| compound | symmetry | case | method | E<sub>vac</sub> − E<sub>F</sub> [eV] | measured |
|---|---|---|---|---|---|
| LaRu<sub>4</sub>P<sub>12</sub> (110) surface | Im-3, #204 | terminated by a half layer of P over 2 P | DFT-r2SCAN | 4.86 | - |
| Cr<sub>4</sub>AlB<sub>6</sub> MAB phase (001) surface | - | terminated by a half layer of Cr over AlB<sub>6</sub> | DFT-r2SCAN | 4.03 | - |
| CaIrO4 | P21 | (11-1) surface, ending in O over O, O and O | DFT-r2SCAN | 6.03 | - |
| YCo<sub>3</sub>B<sub>2</sub> (10-10) surface | P6/mmm, #191 | terminated by YCo over B | DFT-r2SCAN | 3.93 | - |
| SrBi<sub>3</sub> (110) surface | Pm-3m, #221 | terminated by SrBi over 2 Bi | r2SCAN+rVV10 | 3.16 | - |
| LaB<sub>2</sub>C<sub>2</sub> (001) surface | P4/mbm, #127 | terminated by a half layer of La over B<sub>2</sub>C<sub>2</sub> | DFT-r2SCAN | 2.52 | - |
| pentatitanium trisilicide (0001) surface | P6<sub>3</sub>/mcm, #193 | terminated by Ti<sub>3</sub>Si<sub>3</sub> over 2 Ti | DFT-r2SCAN | 4.33 | Ti5Si3 (P63/mcm): work function 3.71 eV |
| Ti<sub>7</sub>SiN<sub>8</sub> (100) surface | Fm-3m, #225 | terminated by N over Ti<sub>4</sub>N<sub>2</sub> | DFT-r2SCAN | 2.53 | - |
| Cr<sub>4</sub>Al<sub>13</sub>Si<sub>4</sub> (100) surface | F-43m, #216 | terminated by 5 Al over Al | DFT-r2SCAN | 4.24 | - |
| Nb<sub>2</sub>CrB<sub>2</sub> (100) surface | P4/mbm, #127 | terminated by a half layer of Cr over B | DFT-r2SCAN | 4.03 | - |
| beta-yttrium trialuminide (10-11) surface | R-3m, #166 | terminated by Y over Al | DFT-r2SCAN | 3.66 | - |
| L12 NbZn<sub>3</sub> (110) surface | - | terminated by a half layer of Zn over NbZn | DFT-r2SCAN | 4.14 | - |
| HfMo2 | Fd-3m | (100) surface, ending in Hf over 2 Mo | DFT-r2SCAN | 3.63 | - |
| Mg<sub>3</sub>Ir<sub>3</sub>Si<sub>8</sub> (111) surface | F-43m, #216 | terminated by a half layer of Mg over 6 Si | DFT-r2SCAN | 3.83 | - |
| CaPt<sub>2</sub>Ge<sub>2</sub> (100) surface | P4/nmm, #129 | terminated by CaPt<sub>2</sub>Ge<sub>2</sub> over CaPt<sub>2</sub>Ge<sub>2</sub> | DFT-r2SCAN | 4.01 | - |
| Tb5Tl3 | I4/mcm | (110) surface, ending in half a plane of Tb over Tl | DFT-r2SCAN | 3.37 | - |